Computed values

With MS2, we obtain for CuNi2Sn (P4/mmm) (remark: doubtful: it includes the strain energy of another functional's geometry) an excess enthalpy over a mechanical mixture of Pm-3m Ni3Sn and Pm-3m Cu3Sn of -11.38 meV atom⁻¹.
Calculations on Ge2N2O (Cmc21) with optB86b-vdW yield a ΔE_f of -0.66 eV/atom.
With SevenNet-0 (machine-learned potential), we obtain for ordered Ga0.5Al0.5P0.25As0.75 (R3m) a softest optical mode frequency at q = 0 (negative if unstable) of 56.52 1/cm.
With DFT-PBEsol, we obtain for WRuIrCu (Pmmm) a volume per atom of 13.6 A^3/atom.
Calculations on ordered Sn0.4Si0.2Ge0.4 (Imm2) with GFN1-xTB (tight binding) yield a volume per atom of 26.9 A^3/atom.
With DFT-r2SCAN, we obtain for MnFe5 (F-43m) (pressure: 5 GPa) a lattice parameter a of 6.587 Å, a theoretical density of 7.767 g/cm3, a mean NN distance of 2.460 Å and an average nearest-neighbor distance at the 16-coordinate Mn site of 2.761 Å.
With DFT-PBEsol, we obtain for NbW3VC5 (P3m1) a ΔE_f of -0.21 eV/atom.
With DFT-PBEsol, we obtain for KCdBiCl6 (P312) a softest optical mode frequency at q = 0 (negative if unstable) of 33.96 1/cm, a relative permittivity ε_r (electronic contribution, averaged over directions) of 3.196, an orientationally averaged refractive index in the long-wavelength limit of 1.788 and a n_e − n_o of -0.171.